Simulation summary

Calculations on ZnNiY2(110) surface [P4/mmm] (9.7 Å thick) with HSE06 yield a workfunction of 3.22 eV.